DFT results

r2SCAN gives Pd$_4$Rh$_2$Co$_3$ in Cmcm a magnetization M of 1.1 μ_B/atom.
r2SCAN gives Ir$_4$Ru$_4$Pr$_3$CsSi$_8$ in P4/mmm (remark: 4f moments left out) a magnetization M of 0.0 μ_B/atom.